N_Te in AgAl3As2Te2 (P-4m2) (growth conditions most conducive to defect formation) was studied in r²SCAN+rVV10 with HSE06 band edges, where its defect formation energy E^f for a mid-gap Fermi level equals 2.33 eV.
Within r²SCAN with HSE06 band edges, O_F in Ba2Y(CO3)2F3 (Pbcn) (8d site (0.09, 0.15, 0.58)) (remark: further charges may be stable) is found to have an unpaired electron number in the q = 0 state of 1 and an unpaired electron number in the q = -1 state of 0.00.
Within r²SCAN, a (112) slab of La-Pd-In-Sn compound La2Pd4InSn3 (P-4m2) (PdSn-terminated, with La2Pd2InSn beneath) is found to have a workfunction of 3.89 eV.
Within r²SCAN, a (111) slab of Li-Pt-In compound Li2PtIn (F-43m) (Li-terminated, with Pt beneath) is found to have a workfunction of 2.72 eV.
ThCr2Si2-type PrCo2P2(001) surface (terminated by half a layer of Pr, with P beneath) was studied in r²SCAN, where its Pr surface-atom displacement along the outward normal, referenced to the slab center equals -0.35 Å.
Within r²SCAN+rVV10, the (010) surface of C30H26Cu3N4O10 (P-1) (ending in H (out of 4 H) over half a plane of H, C, C, half a plane of H, C, 3 H (out of 4 H) and C) is found to have a mean in-plane tensile surface stress of 0.0 N/m.
Within HSE06, Si on Ga's site in Ga3AlN4 (Cm) (site 2a at 0 0 0) (remark: further charges may be stable) is found to have an ε(0/+) − E_v of 3.69 eV and a donor ionization energy (0/+) of 0.04 eV.
Within r²SCAN with HSE06 band edges, N_Se in CuGa3As2Se2 (P-4m2) (growth conditions most conducive to defect formation) is found to have a defect formation energy E^f for a mid-gap Fermi level of 2.30 eV.
Within r²SCAN, the (001) surface of Cu2CdSiTe2S2 (C2) (ending in half a plane of Cd over Te) is found to have a γ_surf of 0.38 J m⁻².
Within HSE06, the (110) surface of NaYGeO4 (Pnma) (ending in 2 O over GeO2, from the bulk band edges) is found to have an EA of 2.11 eV.
Within r²SCAN+rVV10 with HSE06 band edges, Cd_Te in ordered Mg0.25Cd0.75Te (P-43m) (remark: further charges may be stable) is found to have an ε(0/2+) − E_v of 0.97 eV, an E_c − ε(0/2+) of 1.03 eV, an acceptor ionization energy (-/0) of 1.93 eV and an E_c − ε(-/0) of 0.07 eV.
La on Ba's site in Ba2ZnSb2 (Ibam) (in the growth that favours it most) was studied in r²SCAN+rVV10 with HSE06 band edges, where its defect formation energy E^f for a mid-gap Fermi level equals 0.47 eV.